DFT results

β-BiFeO3 (Pnma) was studied in r2SCAN+U, where its calculated band gap equals 2.21 eV.

Ir3RuEr2 (P63/mmc) was studied in PBEsol+DMFT at 600 K with a fixed double counting (remark: 4f levels left out), where its magnetic ions' share of the states at the poorer edge of the gap by DMFT, taken as 0 if there is no gap or a wide band sets it equals 0.00 %.

Within derived from diffusion Monte Carlo on cohesion (with LDA's fixed nodes) and from the RPA on formation and cohesion (on r2SCAN's orbitals), SbSiTe3 (R-3) is found to have a shortfall of the RPA's cohesive energy of 0.12 eV per atom.

Ga4SbAs3 (P-43m) was studied in AMSET (on r2SCAN's bands), where its mobility of electrons in the cell equals 11874 cm²/(V s) and its mobility of holes in the cell equals 393.2 cm²/(V s).